orthorhombic Ca2AlVO5 (calcium aluminum vanadium oxide) in Ima2 was studied in r2SCAN, where its largest atom-resolved magnetic moment equals 1.40 Bohr magnetons, its volume magnetization μ0M equals 0.00 T and its energetic preference for ferromagnetism over the lowest-lying alternative ordering equals -23 meV per magnetic atom. cubic MgHfF6 (magnesium hafnium fluoride) in Fm-3m was studied in r2SCAN, where its modulus of rigidity (G) equals 41 GPa and its Young's modulus of elasticity equals 105 GPa. orthorhombic CsGdMo2O8 (cesium gadolinium molybdenum oxide) in Pccm was studied in r2SCAN (remark: the magnetic order is undecided), where its largest atom-resolved magnetic moment equals 6.88 Bohr magnetons, its volume magnetization μ0M equals 0.00 T and its energetic preference for ferromagnetism over the lowest-lying alternative ordering equals 0.0 meV per magnetic atom. Within r²SCAN+rVV10, HgIn2Se3 in C2/m is found to have a volume of 31 Å3/atom. Ba2Ni2Ga in R-3m was studied in r²SCAN+rVV10, where its formation energy from the elements equals -0.2 eV/atom. Within r2SCAN, monoclinic CaGa4O7 (calcium gallium oxide) in C2/c is found to have a static dielectric constant κ of 10. Within r2SCAN, monoclinic Tm2CoSi2 (thulium cobalt silicide) in C2/m is found to have a volume of 18 Å3/atom. Within r2SCAN, orthorhombic NdNiIn4 intermetallic in Cmcm is found to have a formation energy from the elements of -0.5 eV/atom. Within HSE06, rhombohedral BiScTe3 (bismuth scandium telluride) in R3m is found to have a magnetization M of 0.0 μB per atom. The (1 0 0) facet of monoclinic La4Zn2N (lanthanum zinc nitride) in C2/m was studied in r2SCAN, where its electron work function equals 3.0 eV. triclinic Al7InO44Te16 in P1 was studied in r²SCANh, where its volume equals 15 Å3/atom. Cu at an interstitial site (Cu_{i}) in rhombohedral Zr3NbC4 (zirconium niobium carbide) in R-3m was studied in r2SCAN, where its binding energy of an extra copper atom to the host lattice equals -3.95 eV, its volume change on inserting one Cu atom equals 17.3 Å3 and its change in total cell magnetisation on addition of one copper atom equals 0.00 Bohr magnetons. Within r²SCAN+rVV10, tetragonal AgAl3P2Te2 in P-4m2 is found to have a crystal density of 4.21 g/cm^3, an energy above the convex hull of competing phases of 56 meV per atom and a cohesive energy of 3.82 eV/atom. Within HSE06, Ba4Bi2O in I4/mmm is found to have a calculated Eg of 1.1 eV. Within the study of a defect (r²SCAN, against HSE06's band edges, with one trapped carrier's self-interaction removed), interstitial Fe in 3C-SiC in F-43m is found to have a ΔEf of the defect at midgap under optimal growth conditions for its formation of 4.85 eV and an interstitial formation energy at mid-gap (elemental reference) of 4.76 eV. The (1 0 1) facet of tetragonal Pd4CdSi2 (palladium cadmium silicide) in P4_2/mnm was studied in r2SCAN, where its electron work function equals 4.4 eV. Within r2SCAN, hexagonal ZrFe3 intermetallic in P6_3/mmc is found to have a largest atom-resolved magnetic moment of 2.68 Bohr magnetons, a volume magnetization μ0M of 1.23 T, an abs(P(EF)) of 3 % and an energetic preference for ferromagnetism over the lowest-lying alternative ordering of 195 meV per magnetic atom. Within r²SCAN (on a learned potential's structures, which DFT didn't relax again where its forces were small, with any size correction from that potential's own relaxations), orthorhombic Sr2Ga2O5 (strontium gallium oxide) in Pbca (ion: Cu, by: interstitial, directions: 1) (remark: here with no correction for the supercell's size) is found to have a copper interstitial migration energy along the most favorable pathway of 1.589 eV. Within HSE06, tetragonal Cd2SiTe4 in I-4 is found to have a calculated lowest direct bandgap of 1.84 eV and a calculated band gap with SOC of 1.56 eV. Within r2SCAN, rhombohedral KCu4Sb2 (potassium copper antimonide) in R-3m is found to have a crystal density of 6.17 g/cm^3, an energy above the convex hull of competing phases of 6 meV per atom, a cohesive energy of 3.24 eV/atom and a density of states at the Fermi level of 0.24 per eV per atom. Within r2SCAN, the (1 1 0) facet of tetragonal BiScO4 (bismuth scandium oxide) in I4_1md is found to have a surface energy of 1.2 J m⁻². Fe at an interstitial site (Fe_{i}) in rhombohedral La3ScO6 (lanthanum scandium oxide) in R-3 was studied in the study of a defect (r²SCAN, against HSE06's band edges), where its ΔEf of the defect at midgap under optimal growth conditions for its formation equals 2.05 eV and its interstitial formation energy at mid-gap (elemental reference) equals 2.05 eV. Interstitial Ni in BaSn2S3 in P21/m was studied in r²SCAN+rVV10, against HSE06's band edges, where its EC − ED equals 1.29 eV, its acceptor level position above Ev equals 1.48 eV and its deepest defect transition level, from the nearer of the VBM and CBM equals 0.56 eV. rhombohedral Cd4ZnSe5 (cadmium zinc selenide) in R3m was studied in HSE06 with spin-orbit coupling, where its calculated Eg equals 1.4 eV.